First-principles data

Formula; Symmetry; Functional; Result
cubic AuPdTi6; Pm-3; r2SCAN; formation energy -0.36 eV/atom
LuPSe4; P-1; HSE06; "computed least direct gap 2.03 eV; computed band gap with spin-orbit coupling 1.92 eV"
tetragonal EuBaI2F2; P4mm; r2SCAN+rVV10; volume 26.8 Å³/atom
monoclinic CuLaTe2; P21/c; r2SCAN+rVV10 shifted to the HSE06 gap; "refractive index at long wavelengths 3.38; electronic permittivity 11.4; refractive index at 589 nm 3.75; birefringence at long wavelengths 0.065; birefringence at 589 nm 0.760; onset of direct absorption at 1 per μm 1.20 eV"